Within ωB97X-D3(BJ), the gas-phase protolysis WOF4 + H2O2 → WO(OOH)F3 + HF is found to have a W-O distance (new bond, first product) of 1.92 angstrom, a Mayer bond order of the new W-O bond in the first product of 1.22, a W Hirshfeld charge (first product) of 0.91 e, an interatomic distance R(H-F) of the newly created bond in the second product of 0.93 angstrom and a Mayer bond order (MBO) of the newly formed H–F bond in the second product of 0.97.

Within ωB97X-D3(BJ), the protolytic elimination of HF from W(OH)3F3 + H2O to form W(OH)4F2 in the gas phase is found to have a W-O distance (new bond, first product) of 1.89 angstrom, a Mayer bond order of the new W-O bond in the first product of 1.19, a W Hirshfeld charge (first product) of 0.90 e, an interatomic distance R(H-F) of the newly created bond in the second product of 0.93 angstrom and a Mayer bond order (MBO) of the newly formed H–F bond in the second product of 0.97.